non-crystalline InGaZnO4, O atom (bonded to 1 In, 1 Ga and 1 Zn; 3.08 Å from the defect) at an O vacancy (charge 0; the missing O was bonded to 1 In, 1 Ga and 1 Zn; nearest metals Ga at 1.7 Å, Zn at 1.8 Å, In at 2.4 Å, Zn at 3.2 Å and In at 3.4 Å) by r²SCAN (remark: not checked against measurements; a learned potential made the glass; with the core hole its sign may differ) → initial-state O 1s binding-energy shift (relative to its element's mean in the defect-free film) -0.43 eV, initial-state O 1s binding-energy shift (relative to the same atom without the defect) -0.01 eV